* In6GaAs7 [No. 160]: LAK mean atomic volume 29 Å³ per atom
* ordered Ga0.75Al0.25P0.25As0.75 [No. 38]: GLLB-SC harmonic average of the effective mass of holes over crystal directions 0.168 m_0